formula, space group, case, functional, remark, ω_max(Γ) [cm⁻¹]
molybdenum(IV) selenide, -, atomically thin sheet, GGA-PBE, without LO-TO splitting, 343
Si2GeSn, "Pmm2, #25", -, GGA-PBEsol, without LO-TO splitting, 446
fluorite-type nickel disilicide, -, -, GGA-PBE, without LO-TO splitting, 312
Cs2BrI, "P4/mmm, #123", under biaxial strain of -0.5% in the (001) plane, GGA-PBE, without LO-TO splitting, 74